| Crystal | System | Functional | Remark | Al 2p3/2 XPS peak position on a binding-energy scale zeroed at the adsorbate-free surface's vacuum level and calibrated with one measured line [eV] |
|---|---|---|---|---|
| bare α-Al2O3(0001) | surface Al atom (bonded to 3 O, and to I of the adsorbate; 0.5 Å above the adsorbate-free surface's top heavy atom) beside reacted HfI4 (split into HfI3 (on Al and O) and I (on Al)), coverage 0.73 per nm² | PBEsol ΔSCF on r²SCAN+rVV10 geometries | its lab check passed, but had no case like this; its calibration, in a metal, may not carry over; other products may be lower | 77.68 |